{"compound": "As2 Cu1 Li1 Sr2", "space_group": "P6̄m2, hexagonal", "method": "r²SCAN+rVV10", "shear modulus G [GPa]": 43, "Young's modulus E [GPa]": 102}